Computed values

1. gaseous Cu(OAc)2, name: bis(acetato)copper: G0W0@ωB97X-D3(BJ)//ωB97X-D3(BJ) (remark: not checked against measurements) binding energy of occupied level 31 (counted from the highest, with levels of like energy grouped) 30.2 eV, binding energy of occupied level 32 (counted from the highest, with levels of like energy grouped) 33.5 eV